HSE06 predicts that O-vacancy defect near the interface of an amorphous Hf$_{0.5}$Zr$_{0.5}$O$_2$ film on amorphous SiO$_2$ (a-Hf$_{0.5}$Zr$_{0.5}$O$_2$ side, 5.6 Å from interface 1, site with 3 Zr nearest neighbors) (remark: one site in one model; this method missed its lab check) has an isotropic hyperfine coupling constant A$_{iso}$ of the 91Zr nucleus with the most spin density, charge state -1 of -104.7 MHz.